DFT results

Formula, Symmetry, System, Method, "Nearest-neighbour K–S distance, charge state +2 [angstrom]", K dopant offset from the lattice site at q = +2 [angstrom], "Nearest-neighbour K–S distance, charge state +1 [angstrom]", K dopant offset from the lattice site at q = +1 [angstrom], "Nearest-neighbour K–S distance, charge state -1 [angstrom]", K dopant offset from the lattice site at q = -1 [angstrom]
zinc-blende CdS, F-43m, K on Cd's site, DD-RSH-CAM, 2.89, 1.33, 2.86, 1.56, 2.82, 0.22